First-principles data

monoclinic NbSn₂Te₂S₂Se₂ [Cm] / HSE06+D3(BJ) (remark: doubtful: it includes the strain energy of another functional's geometry) / energy of mixing from NbSn2S4Se2 and NbSn2Te4Se2 in the C2/m structure: 7.649 meV/atom